Simulation summary

According to DFT-LDA, a (010) slab of Ga3Al3As3Bi2Sb (space group Cm) (19.2 Å thick) has a conduction band minimum below the vacuum level of 4.19 eV.
At the DFT (PBE) level, Y3NiPd2Al3 (space group P-6) shows a mass per unit volume of 5.846 g/cm^3, a mean nearest-neighbour distance of 2.743 Å, a lattice parameter a of 7.261 Å, a lattice constant c of 3.852 Å, an average bond length from Pd to its 9 closest atoms of 2.834 Å and an average bond length from Ni to its 9 closest atoms of 2.834 Å.
According to rev-vdW-DF2, the (001) surface of HfZrN2 (space group I41/amd) (9.1 Å film) has a specific surface energy of 1.92 J m⁻².
According to DFT (PBEsol), a germanium atom occupying a phosphorus lattice site (GeP) in wurtzite boron monophosphide (space group P63mc) (1 of 18 replaced) has an energy of substitution of 1.99 eV.
At the DFT (PBEsol) level, CoNi3Si8 (space group Pm-3m) shows a lattice parameter a of 5.353 Å.
According to DFT (PBEsol), a (010) slab of GeSiO4 (space group Pc) (21.2 Å thick) has a specific surface energy of 1.53 J m⁻².
At the DFT (PBE) level, a magnesium atom occupying an aluminum lattice site (MgAl) in InAl3As4 (space group P-43m) (1 of 12 replaced) (remark: doubtful) shows an energy of substitution of 0.62 eV.
According to SevenNet-l3i5 (machine-learned potential), ZrTiSi4 (space group F222) has a formation energy of -0.56 eV/atom.
According to MACE-MPA-0+D3(BJ) (machine-learned potential), the neutral selenium vacancy (VSe) in a sheet of Al2TeSe (relative to the pure elements, supercell of 36 atoms) has a defect formation enthalpy ΔHf of 3.40 eV.
According to DFT (PBE), Cu substituting for Cd in MgCdZn2O4 (space group Pm) (1 in 4) has a M_tot per cell of 0.999 μ_B and a largest atomic spin magnetic moment of 0.575 μ_B.
According to DFT (PBEsol), a tungsten atom occupying a niobium lattice site (WNb) in Cr3Si-type triniobium aluminide (1 of 24 replaced) has a mean density of states in a window of roughly ±0.4 eV centred on EF of 1.223 states/eV per atom.
According to DFT (PBE), a (11-20) slab of NbVN2 (space group P3m1) (7.7 Å thick) (remark: doubtful: it includes the strain energy of another functional's geometry) has a specific surface energy of 1.46 J m⁻².
At the revPBE level, orthorhombic perovskite barium metatitanate shows a calculated width of the largest electronic gap close to EF of 2.366 eV and a calculated energy gap between occupied and unoccupied states of 2.366 eV. As measured, BaTiO3 (tetragonal, P4mm) has a band gap of 3.3 eV.
According to HSE06@PBE, a 2D slab of SnSSe (space group C2/m) (2 ML) has an IP of 6.55 eV.
At the DFT (PBEsol) level, a (100)-cut slab of niobium trialuminide (NbAl3) (thickness ≈ 8 Å, Ni substituted for the outermost Al) shows a vacuum work function of 4.44 eV.
At the DFT-LDA level, a copper atom occupying a zinc lattice site (CuZn) (site 1 of 3) in BeCd4Zn3Te8 (space group Pm) (1 of 6 replaced) shows a calculated width of the largest electronic gap close to EF of 0.913 eV and a calculated energy gap between occupied and unoccupied states of 0.000 eV.
At the DFT (PBEsol) level, a (100)-cut slab of ruthenium monophosphide (RuP) (slab thickness of about 8 Å) shows a vacuum work function of 5.00 eV.
According to r2SCAN meta-GGA, B6PN5 (space group P31m) has a mean clamped-ion dielectric constant of 5.403, a zero-frequency electronic refractive index (directional average) of 2.324 and a birefringence (ne − no) of 0.041.
According to DFT (PBE), a (110) slab of chalcopyrite copper indium selenide (space group I-42d) (4.1 Å thick) has a specific surface energy of 0.26 J m⁻².
According to PET-OMAD-S+D3(BJ) (machine-learned potential), Bi2Sb2STe5 (space group Pm) has a formation energy of -0.20 eV/atom.
According to HSE06 hybrid DFT, Cd2ZnS2Se (space group Imm2) has a calculated lowest direct band-gap energy E_dir of 2.227 eV.
At the rev-vdW-DF2 level, a 2D slab of Sb2Ge3O9 (space group P63/m) (2 ML) shows an IP of 5.80 eV.
At the EAM (force field) level, the (111) surface of NiTi2 (space group Fm-3m) (13.3 Å film) shows a specific surface energy of 1.24 J m⁻².
At the r2SCAN meta-GGA level, the (100) surface of D023 TiAl3 (space group I4/mmm) (3.9 Å film) shows a specific surface energy of 1.89 J m⁻².